Computed values

At the DFT-PBEsol level, ZrO2:La (Pca2₁, La on 6.25% of cation sites, 1.56% of O sites vacant for charge balance), dopants filling adjacent (010) cation planes in turn (no applied stress, Zr30La2O63 supercell, polarization reversed uniformly by way of the tetragonal phase) (remark: not checked against measurements) shows a polarization switching barrier of 37.3 meV per formula unit, an end-point energy difference of the switching path (final minus initial) at fixed dopant arrangement of 20.0 meV per formula unit and a spontaneous polarization Ps (half the switched charge along c) of 47.7 μC cm⁻².